HISS predicts that GaAl₃P₃Bi (R3m, #160) has an elastic constant C44 of 42.98 GPa, a Poisson's ratio (Hill average) of 0.253, a longitudinal speed of sound in a polycrystal of 5.895 km/s, a transverse speed of sound in a polycrystal of 3.392 km/s and an elastic Debye temperature of 396.5 K.
PET-MAD-S 1.6+D3(BJ) (machine-learned potential) gives FrCdP (P4/nmm) an elastic constant C44 of 15.89 GPa, a Poisson's ratio (Hill average) of 0.282, a longitudinal speed of sound in a polycrystal of 2.863 km/s, a transverse speed of sound in a polycrystal of 1.577 km/s and an elastic Debye temperature of 166.8 K.
SevenNet-0 (machine-learned potential) predicts that SrPbSe2 (R-3m) has an elastic constant C44 of 29.37 GPa, a Poisson's ratio (Hill average) of 0.287, a longitudinal speed of sound in a polycrystal of 3.341 km/s, a transverse speed of sound in a polycrystal of 1.826 km/s and an elastic Debye temperature of 193.3 K.
SevenNet-0 (machine-learned potential) gives NaAl₂TaO₆ (R-3, #148) an elastic constant C44 of 33.44 GPa, a Poisson's ratio (Hill average) of 0.313, a longitudinal speed of sound in a polycrystal of 6.432 km/s, a transverse speed of sound in a polycrystal of 3.357 km/s and an elastic Debye temperature of 497.7 K.
SevenNet-0 (machine-learned potential) gives Li₂HgSiSe₄ (I-42m, #121) an elastic constant C44 of 14.19 GPa, a Poisson's ratio (Hill average) of 0.324, a longitudinal speed of sound in a polycrystal of 3.067 km/s, a transverse speed of sound in a polycrystal of 1.565 km/s and an elastic Debye temperature of 178.7 K.
PET-OMat-S (machine-learned potential) gives Sn3Ge2Si (I-4m2) an elastic constant C44 of 38.01 GPa, a Poisson's ratio (Hill average) of 0.241, a Vickers hardness (empirical estimate) of 4.457 GPa, a longitudinal speed of sound in a polycrystal of 4.160 km/s, a transverse speed of sound in a polycrystal of 2.431 km/s and an elastic Debye temperature of 260.2 K.
Experimentally, HfO2 (phase not stated) has a Poisson's ratio of 0.2. SevenNet-l3i5 (machine-learned potential) predicts that HfO2 (P42/nmc) has an elastic constant C44 of 8.07 GPa and a Poisson's ratio (Hill average) of 0.371.
PET-OMat-S (machine-learned potential) predicts that Ti₃Mo₂Pt (P4/mmm, #123) has an elastic constant C44 of 19.01 GPa, a Poisson's ratio (Hill average) of 0.418, a longitudinal speed of sound in a polycrystal of 4.813 km/s, a transverse speed of sound in a polycrystal of 1.803 km/s and an elastic Debye temperature of 242.8 K.
SevenNet-0 (machine-learned potential) predicts that LaYMg₅Cd (P4/mmm, #123) has an elastic constant C44 of 18.10 GPa, a highest zone-centre vibration of the computed cell of 217.1 cm⁻¹, an energy of mixing from LaYCd6 and LaYMg6 in the P4/mmm structure of -10.50 meV/atom, a Poisson's ratio (Hill average) of 0.361, a longitudinal speed of sound in a polycrystal of 3.896 km/s and a transverse speed of sound in a polycrystal of 1.814 km/s.
MACE-MPA-0 (machine-learned potential) predicts that Pd₂Zn₅ (P4/mbm, #127) has an elastic constant C44 of 27.89 GPa, a Poisson's ratio (Hill average) of 0.328, a longitudinal speed of sound in a polycrystal of 4.301 km/s, a transverse speed of sound in a polycrystal of 2.176 km/s and an elastic Debye temperature of 291.4 K.
MACE-MPA-0 (machine-learned potential) gives Ru₂Pt₃ (R-3m, #166) an elastic constant C44 of 63.42 GPa, a Poisson's ratio (Hill average) of 0.337, a longitudinal speed of sound in a polycrystal of 4.884 km/s, a transverse speed of sound in a polycrystal of 2.422 km/s and an elastic Debye temperature of 328.2 K.
EAM (force field) predicts that Ti₃Mo₂Al (P4/mmm, #123) (remark: doubtful: it relaxed to a cell whose proportions differ from the given one's by over 8%) has an elastic constant C44 of 77.45 GPa, a Poisson's ratio (Hill average) of 0.318, a longitudinal speed of sound in a polycrystal of 5.810 km/s, a transverse speed of sound in a polycrystal of 3.001 km/s and an elastic Debye temperature of 390.0 K.
SevenNet-l3i5+D3(BJ) (machine-learned potential) predicts that Li2PdBr6 (P-31m) has an elastic constant C44 of 3.48 GPa and a Poisson's ratio (Hill average) of 0.341.
DFT (PBEsol) predicts that stannite silver zinc tin sulfide has an elastic constant C44 of 25.70 GPa, a Poisson's ratio (Hill average) of 0.371, a longitudinal speed of sound in a polycrystal of 4.300 km/s, a transverse speed of sound in a polycrystal of 1.949 km/s and an elastic Debye temperature of 232.6 K.
MACE-MPA-0 (machine-learned potential) predicts that Ta₂NbIn₂Se₆ (R32, #155) has an elastic constant C44 of 9.58 GPa, a Poisson's ratio (Hill average) of 0.285, a longitudinal speed of sound in a polycrystal of 3.112 km/s, a transverse speed of sound in a polycrystal of 1.706 km/s and an elastic Debye temperature of 195.5 K.
PET-OMat-S+D3(BJ) (machine-learned potential) gives TeAsCl (P6₃mc, #186) an elastic constant C44 of 13.61 GPa and a Poisson's ratio (Hill average) of 0.241.